DFT results

* amorphous SiOₓ with x = 1.75 (modelled as Si40O70), reaction Si-Si + HF → Si-F + H-Si of one molecule with one Si-Si bond, at one 2.32 Å bond picked as typical, with the attacked Si bonded to 3 O and 1 Si, and the leaving Si to 3 O and 1 Si at angles of 104°, 114° and 115° to the bond: rev-vdW-DF2 on r2SCAN+rVV10 geometries (remark: the same calculation in r2SCAN+rVV10 missed its lab check on reaction energies; the glass is a bond-switching model) reaction energy (from the free gas and the empty glass, negative if favourable) -0.67 eV
* reaction Cu(dmap)* + O* → Cu(CH3N(CH3)CH2C(CH3)O)* + OH* on Cu(111), dmap: 1-dimethylamino-2-propoxide: optB88-vdW//rev-vdW-DF2 (remark: this method puts whole depositions too far uphill) reaction energy (each species adsorbed separately) -0.19 eV
* otherwise H-covered 4H-SiC(000-1) with bilayer steps, reaction H(g) + SiH3* → SiH2* + H2(g) (abstraction by a radical) at a surface Si atom at a step's edge, a neighbouring Si bears H, 2.62 nm² cell: ωB97M-V//r2SCAN+rVV10 (remark: not checked against measurements) reaction energy (from the separated reactants to the separated products) -0.71 eV, reaction energy (from the separated reactants to the adsorbed products, before desorption) -0.75 eV, desorption energy of the gaseous product 0.04 eV
* hydrogen abstraction from HCOOH* by hfac* yielding HCOO* and Hhfac* on the (211) face of iridium, Hhfac: hexafluoroacetylacetone (enol), hfac: hexafluoroacetylacetonate: r2SCAN+rVV10//rev-vdW-DF2 (remark: not checked against measurements) reaction energy (each species adsorbed separately) -0.95 eV
* amorphous HfO2 surface bearing 6.7 OH groups per nm², reaction [C4H9S]* + MoCl5 → Cl* + [C4H9S]MoCl4 at a full inhibitor layer of butanethiol (bound by BuSH + OH* → C4H9S* + H2O; 3.3 per nm²), 1.19 nm² cell: HSE06-D3(BJ)//r2SCAN+rVV10 (remark: not checked against measurements; in the adsorbed product the ligand only bridges to the surface; one patch of a glass that a learned potential made) reaction energy (from the separated reactants to the adsorbed products) -1.85 eV
* reaction Ru(PhEt)(chd)* + O* → Ru(cyclo[CH2CHCHCHCHCH])(PhEt)* + OH* on Ru(0001), PhEt: ethylbenzene, chd: 1,3-cyclohexadiene: rev-vdW-DF2 (remark: this method puts whole depositions too far uphill) reaction energy (each species adsorbed separately) -1.47 eV
* reaction C6H6* → cyclo[CCHCHCHCHCH]* + H* on Mo/N-terminated β-Mo2N(001): optB88-vdW//rev-vdW-DF2 (remark: not checked against measurements) reaction energy (each species adsorbed separately) 0.56 eV
* H-covered AlN(0001) surface, reaction H(g) + H* → H2(g) (abstraction by a radical) at a surface Al atom, H on three top atoms in four, 1.00 nm² cell: ωB97M-V//r2SCAN+rVV10 (remark: not checked against measurements) reaction energy (from the separated reactants to the separated products) -0.68 eV, reaction energy (from the separated reactants to the adsorbed products, before desorption) -1.11 eV, desorption energy of the gaseous product 0.43 eV